Formula & Symmetry & Theory & net magnetic moment μ [μ_B/atom] \\
\hline
Cs₂RaZn₃F₁₂ & R3̄m, No. 166 & DFT (r2SCAN) & 0.11 \\